DFT results

monoclinic TaSe3 [P21/m, no. 11], Fe_{Ta} center (site 2 of 2), substitution level 1/8 | hybrid DFT (HSE06) | mean density of states in a window of roughly ±0.4 eV centred on EF: 0.182 states/eV per atom | spin polarization near EF: 7.80 % | M_tot per cell: 3.558 μ_B | maximum spin magnetic moment on a single atom: 3.716 μ_B